DFT results

compound & space group & functional & result \\
\hline
CaV5O7 & P2_1/c, #14 & r2SCAN+U & magnetic moment per atom 0.00 μ_B/atom \\
LaSbS & P4/nmm, #129 & r2SCAN+rVV10 & ⟨q_Bader⟩(La) 1.79 e; ⟨q_Bader⟩(Sb) -0.47 e; ⟨q_Bader⟩(S) -1.32 e \\
Pt2NiGe & I4/mcm & r²SCAN & ⟨q_Bader⟩(Pt) -0.52 e; ⟨q_Bader⟩(Ni) 0.31 e; ⟨q_Bader⟩(Ge) 0.73 e \\
Ga2TiF8 & C2/m & r2SCAN+U & electron effective mass 5.80 m_0 \\